Cd4Zn2S3Te3 (Cm, No. 8) by Stillinger-Weber (force field) => Hill shear modulus 26.63 GPa, VRH Young's modulus 69.33 GPa, max. Γ phonon freq. (computed cell) 413.3 1/cm, νH 0.302, polycrystalline longitudinal elastic wave velocity vl 4.159 km s⁻¹, transverse sound velocity vt of the polycrystalline aggregate 2.217 km s⁻¹
Ba5Pd2Bi (Fmmm, No. 69), neutral Pd_i, vs. pure elements, 32 atoms/cell by DFT (PBEsol) => formation enthalpy 0.03 eV
MnZn2N3(100) slab (Cmc21, No. 36), film 9.4 angstroms in thickness by HSE03 (remark: not the ground state) => largest local spin magnetic moment μ_spin 1.920 μB
SrCoSi (P4/nmm), (100) surface, 9.7 Å film by r2SCAN meta-GGA => mean density of states in a window of roughly ±0.2 eV centred on EF 0.793 states/eV per atom
Zn2SnSe4 (P-42m, No. 111), neutral Zn_i, supercell of 28 atoms by HSE06 hybrid DFT => calculated largest gap near EF 0.638 eV
rhombohedral lanthanum aluminate (R-3c, No. 167), Pb_Al, 25% Pb doping by r2SCAN meta-GGA => a-axis length 5.520 Å, cell length c 14.13 Å, ⟨dNN⟩ (dopant site, 6-fold coordination) 2.279 Å, change in average atomic volume 13.95 %
SrIr2Si2(100) slab (P4/nmm, No. 129), film 6.2 angstroms in thickness by DFT (PBEsol) => work function φ 3.83 eV
Mg4Sn3(100) slab (Immm, No. 71), film 8.1 angstroms in thickness by r2SCAN+SOC => mean density of states in a window of roughly ±0.2 eV centred on EF 0.435 states/eV per atom
HgZnSeTe (P3m1, No. 156) by DFT (PBEsol) => lowest zone-centre optic mode frequency (negative when imaginary) 19.87 1/cm
Hf2ZrNbN4 (P-6m2, No. 187) by DFT (PBEsol) => C33 551.0 GPa, C44 134.3 GPa, νH 0.260, polycrystalline longitudinal elastic wave velocity vl 6.782 km s⁻¹, transverse sound velocity vt of the polycrystalline aggregate 3.864 km s⁻¹, θD from the mean sound velocity 570.7 K
BaCdSeSO8 (P1) by MACE-MPA-0 (machine-learned potential) => alloy formation enthalpy from the R-3 parent compounds BaCdS2O8 and BaCdSe2O8 2.129 meV atom⁻¹
Sr2ScO3F(100) slab (P4/nmm, No. 129), film 10.1 angstroms in thickness by DFT (PBEsol) => surface energy 0.81 J/m^2
BSe (R-3m), sheet, 4 layers by rev-vdW-DF2 => ionisation energy 5.21 eV
SrTl3, (111)-cut slab, t ≈ 8 Å, outermost Sr atoms replaced with Ba by HSE06 hybrid DFT => work function φ 2.78 eV
RbK3Na2As2 (P3m1, No. 156), neutral V_Na (site 2 of 2), vs. pure elements, 32 atoms/cell by HSE06 hybrid DFT (remark: doubtful: it includes the strain energy of another functional's geometry) => formation enthalpy 1.42 eV
Ba2SnGeO6 (P21) by r2SCAN meta-GGA => volume per atom 17.8 A^3/atom